DFT results

## amorphous InGaZnO₄ (a-InGaZnO₄), O atom (bonded to 2 Ga and 1 Zn; 2.68 Å from the defect) at an O vacancy (charge +2; the missing O was bonded to 2 Ga and 1 Zn; nearest metals Ga at 1.6 Å, Zn at 1.9 Å, Zn at 2.5 Å, Ga at 2.8 Å and Zn at 3.1 Å)
r2SCAN results
remark: such values missed their lab check; a learned potential made the glass; includes a lasting rearrangement of the glass
C_Q (e²qQ/h) of ¹⁷O: 4.68 MHz
EFG tensor asymmetry: 0.45